Calculations on P in a subsurface interstitial site below the Si-terminated (021) surface of C49-TiSi2 (axes a < c < b, 1.2 P atoms/nm², most stable site 2.37 to 4.73 Å deep) with rev-vdW-DF2 (remark: the real surface would probably be partly covered by its own adatoms; metastable, as a structure with a displaced host atom lies over 1 eV lower) yield a greatest distance moved by a host atom of 0.68 Å and a lattice distortion energy of the host of 3.28 eV.